DFT results

| compound | symmetry | functional | remark | E_form [eV/atom] |
|---|---|---|---|---|
| Co2Ag | P-3m1 | LDA | doubtful: it includes the strain energy of another functional's geometry | 0.3 |